With PBEsol on rescaled r2SCAN geometries, we obtain for one bromine atom captured by a single vacancy in cubic molybdenum (Mo) in Im$\bar{3}$m (Br next to 14 Mo) (remark: not checked against measurements; the small cell strains the interstitial, raising its energy) an interstitial Br–vacancy binding energy without zero-point correction (positive = attractive) of 8.33 eV and a trapping energy of interstitial bromine at the vacancy (positive if trapping is favourable, including r2SCAN zero-point energy) of 8.37 eV.

Calculations on bromine trapped by the aluminum vacancy in cubic nickel monoaluminide (NiAl) in Pm$\bar{3}$m (Br next to 8 Ni and 6 Al) with PBEsol on rescaled r2SCAN geometries (remark: not checked against measurements; the small cell strains the interstitial, raising its energy; the lone vacancy reconstructs, with one Ni atom moved from its own site to a site of Al) yield an interstitial Br–vacancy binding energy without zero-point correction (positive = attractive) of 5.44 eV and a trapping energy of interstitial bromine at the vacancy (positive if trapping is favourable, including r2SCAN zero-point energy) of 5.46 eV.

With DFT (r2SCAN), we obtain for Br trapped at a vacancy of Si in TiSi2 in Fddd (Br next to 5 Ti and 9 Si) (remark: not checked against measurements) an interstitial Br–vacancy binding energy without zero-point correction (positive = attractive) of 4.75 eV and a binding energy E$_{b}$ between the vacancy and the Br interstitial (zero-point vibrations included, positive if binding is favourable) of 4.75 eV.